Computed values

According to harmonic transition-state theory on r2SCAN+rVV10//rev-vdW-DF2, the reaction Ru(dmpd)* → Ru* + dmpd* on Ru(10-15) precovered with 13.3 O per nm² (1.35 nm² cell, dmpd: 2,4-dimethylpentadienyl) (remark: the same calculation in rev-vdW-DF2 missed its lab check on clean surfaces' barriers; the surface itself rearranges; the layer rearranges into a higher form than its reference, and a lower one may exist; the search may have missed a lower arrangement of the layer; only an estimate, as no saddle converged) has a log10(k$_1$/s⁻¹), forward step, T = 200 °C of -24.8, a log10(k$_1$/s⁻¹), forward step, T = 300 °C of -18.2 and a log10(k$_1$/s⁻¹), forward step, T = 400 °C of -13.5. At the harmonic transition-state theory on optB88-vdW//rev-vdW-DF2 level, the reaction Ir(CH2CHCH2)3* → Ir(CH2CHCH2)2(CH2CHCH)* + H* on Ir(211) precovered with 2.2 CH2CHCH2 per nm² (1.82 nm² cell) (remark: the same calculation in rev-vdW-DF2 missed its lab check on clean surfaces' barriers; may be too fast, as any rise to the separated fragments isn't counted) shows a log10(k$_1$/s⁻¹), forward step, T = 200 °C of 11.4, a log10(k$_1$/s⁻¹), forward step, T = 300 °C of 11.7, a log10(k$_1$/s⁻¹), forward step, T = 400 °C of 12.0 and a base-10 logarithm of the reaction probability per incident gas molecule at 300 °C, if not blocked by the layer of 0.0. At the harmonic transition-state theory on rev-vdW-DF2 level, the reaction MoCp(CO)2(NO)* → Mo(cyclo[CCHCHCHCH])(CO)2(NO)* + H* on Mo(110) precovered with 6.8 O per nm² (1.75 nm² cell) (remark: this method missed its lab check on clean surfaces' barriers; an adsorbed state may be short-lived; the barrier may be too high, as the path starts above the reactants' lowest state; may be too fast, as any rise to the separated fragments isn't counted) shows a log10(k$_1$/s⁻¹), forward step, T = 200 °C of -4.5, a log10(k$_1$/s⁻¹), forward step, T = 300 °C of -1.3 and a log10(k$_1$/s⁻¹), forward step, T = 400 °C of 0.9. According to harmonic transition-state theory on RPBE//rev-vdW-DF2, the reaction Rh(C2H4)(Cp)* → Rh(C2H4)* + (Cp)* on Rh(211) (remark: an adsorbate's ring lies on the surface, and has nearly left its metal; no saddle, as the path falls straight to the products) has a log10(k$_1$/s⁻¹), forward step, T = 200 °C of 12.1, a log10(k$_1$/s⁻¹), forward step, T = 300 °C of 12.3 and a log10(k$_1$/s⁻¹), forward step, T = 400 °C of 12.3. According to harmonic transition-state theory on r2SCAN+rVV10//rev-vdW-DF2, the reaction Cu(acac)2* → Cu(CH3C(O)CHC(CH2)O)(acac)* + H* on Al-terminated θ-CuAl2(001) precovered with 16.4 H per nm² (1.83 nm² cell, acac: acetylacetonate) (remark: the same calculation in rev-vdW-DF2 missed its lab check on clean surfaces' barriers; the surface itself rearranges; the layer rearranges into a higher form than its reference, and a lower one may exist; the barrier may be too high, as the path starts above the reactants' lowest state; may include a further rebuilding of the surface; may be too fast, as any rise to the separated fragments isn't counted) has a log10(k$_1$/s⁻¹), forward step, T = 200 °C of -6.9, a log10(k$_1$/s⁻¹), forward step, T = 300 °C of -3.6 and a log10(k$_1$/s⁻¹), forward step, T = 400 °C of -1.2. At the harmonic transition-state theory on RPBE//rev-vdW-DF2 level, the fragmentation of adsorbed SiH$_3$CH$_3$ into adsorbed SiH$_2$CH$_3$ and one hydrogen adatom on the Si-terminated (111) face of C54 TiSi$_2$ precovered with bromine at an areal density of 8.8 atoms/nm² (1.36 nm² cell) (remark: the surface itself rearranges; an adsorbed state may be short-lived; the layer has a lower arrangement that the search missed; the search may have missed a lower arrangement of the layer; may include a further rebuilding of the surface; the layer is metastable; the reactant is unbound in this method, so this means little) shows a log10(k$_1$/s⁻¹), forward step, T = 200 °C of -6.7, a log10(k$_1$/s⁻¹), forward step, T = 300 °C of -3.7 and a log10(k$_1$/s⁻¹), forward step, T = 400 °C of -1.5. According to harmonic transition-state theory on optB88-vdW//rev-vdW-DF2, the reaction Ru(Me-amd)2(CO)2* + H* → Ru(Me-amd)(CO)2* + HMe-amd* on Ru/Si-terminated CsCl-type RuSi(110) (HMe-amd: N,N'-dimethylacetamidine, Me-amd: N,N'-dimethylacetamidinate) (remark: the same calculation in rev-vdW-DF2 missed its lab check on barriers; the saddle is only one stage's, and another may be higher; the barrier may be far too high, as the path may not begin at the reactant's lowest pose; DFT didn't follow the whole path) has a lg(k$_f$/s⁻¹) at 200 °C, site-normalised, unit coverages of 8.1, a lg(k$_f$/s⁻¹) at 300 °C, site-normalised, unit coverages of 9.2 and a lg(k$_f$/s⁻¹) at 400 °C, site-normalised, unit coverages of 9.9. According to harmonic transition-state theory on r2SCAN+rVV10//rev-vdW-DF2, Ni(tmeda)Cl₂(ads) + AlCl₃(ads) → Ni(tmeda)Cl(ads) + AlCl₄(ads) on Ni₂Al₃(10-11) with Al termination (tmeda: tetramethylethylenediamine) (remark: the same calculation in rev-vdW-DF2 missed its lab check on barriers; the path may rise further; a much lower path may exist; only an estimate, as no saddle converged) has a lg(k$_f$/s⁻¹) at 200 °C, site-normalised, unit coverages of -5.1, a lg(k$_f$/s⁻¹) at 300 °C, site-normalised, unit coverages of -2.2, a lg(k$_f$/s⁻¹) at 400 °C, site-normalised, unit coverages of -0.1 and a lg(k$_{rev}$/s⁻¹) at 300 °C, site-normalised, unit coverages of -0.9.